{"compound": "NbMo2Si6", "space_group": "C222", "method": "r2SCAN meta-GGA", "N(E) within ~0.4 eV of EF [states/eV per atom]": 0.257}
{"compound": "Fe6CoPt", "space_group": "I4/mmm", "system": "Al_Pt defect, on 1 of 4 sublattice sites", "method": "DFT (PBEsol)", "N(E) within ~0.4 eV of EF [states/eV per atom]": 0.776, "spin polarisation of the electronic states near the Fermi level [%]": -33.81, "total spin magnetic moment of the cell [μB]": 70.25, "maximum local spin moment [μB]": 2.718}
{"compound": "Hf5TaRu6", "space_group": "Immm", "system": "neutral Ru_Hf defect (site 2 of 3), supercell of 24 atoms", "method": "HSE12s", "N(E) within ~0.4 eV of EF [states/eV per atom]": 0.343}
{"compound": "BaPd4SnP2", "space_group": "P4/mmm", "system": "neutral v_Ba defect, supercell of 32 atoms", "method": "HSE03", "N(E) within ~0.4 eV of EF [states/eV per atom]": 0.496}
{"compound": "AgRh5Se8", "space_group": "F-43m", "system": "Te_Se defect (next to 4 Rh), 3.12% Te doping", "method": "LAK", "N(E) within ~0.4 eV of EF [states/eV per atom]": 0.495}
{"compound": "CaMgAl4", "space_group": "F-43m", "method": "HSE06 hybrid DFT", "N(E) within ~0.4 eV of EF [states/eV per atom]": 0.404}
{"compound": "SrZrPd2", "space_group": "P4/mmm", "method": "r2SCAN+D3(BJ)", "N(E) within ~0.4 eV of EF [states/eV per atom]": 0.571}
{"compound": "L12 PtNi3", "space_group": "Pm-3m", "system": "Ca_Pt defect, on 1 of 8 sublattice sites", "method": "DFT (PBEsol)", "N(E) within ~0.4 eV of EF [states/eV per atom]": 1.474, "spin polarisation of the electronic states near the Fermi level [%]": -50.79, "total spin magnetic moment of the cell [μB]": 17.18, "maximum local spin moment [μB]": 0.664}
{"compound": "Ru7Rh2Pt5", "space_group": "P3m1", "method": "HSE06 hybrid DFT", "N(E) within ~0.4 eV of EF [states/eV per atom]": 0.928}
{"compound": "Ta4Nb3W", "space_group": "P4/mmm", "system": "neutral Ta vacancy (14-fold site), 32-atom cell", "method": "DFT (PBEsol)", "N(E) within ~0.4 eV of EF [states/eV per atom]": 1.234}
{"compound": "V3S4", "space_group": "P6_3/m", "system": "Br_S defect (4-fold site), on 1 of 16 sublattice sites", "method": "HSE06 hybrid DFT", "N(E) within ~0.4 eV of EF [states/eV per atom]": 0.212}
{"compound": "HfPt2Pb", "space_group": "P4/mmm", "method": "DFT (PBEsol)", "N(E) within ~0.4 eV of EF [states/eV per atom]": 0.655}
{"compound": "Ta2BSe2", "system": "Te_Se defect in a sheet, on 1 of 14 sublattice sites", "method": "TASK", "N(E) within ~0.4 eV of EF [states/eV per atom]": 0.284}
{"compound": "TaW4", "space_group": "I4/m", "system": "neutral v_Ta defect, supercell of 25 atoms", "method": "r2SCAN+SOC", "N(E) within ~0.4 eV of EF [states/eV per atom]": 0.484}
{"compound": "Sr3Pt7Zn2", "space_group": "C2/m", "system": "neutral Pt_Zn defect, supercell of 48 atoms", "method": "DFT (PBEsol)", "N(E) within ~0.4 eV of EF [states/eV per atom]": 0.500}
{"compound": "BaCu4P2", "space_group": "R-3m", "system": "Pb_Cu defect (6-fold site), on 1 of 16 sublattice sites", "method": "AM05", "N(E) within ~0.4 eV of EF [states/eV per atom]": 0.246}